Computed values

Q: What does OFR2 give for a Nb dopant on a Hf site in Rb₂Ag₂HfS₄ (C222) (1 in 4)?
A: The calculated widest band gap in the vicinity of the Fermi level is 1.792 eV and the calculated energy gap between occupied and unoccupied states is 0.000 eV.

Q: What does DFT (r2SCAN) give for a Cl dopant on a S site (site 1 of 3) in PdNb₂S₆ (C2/m) (1 in 18) (remark: doubtful: it includes the strain energy of another functional's geometry)?
A: The ΔE_sub is -0.4 eV.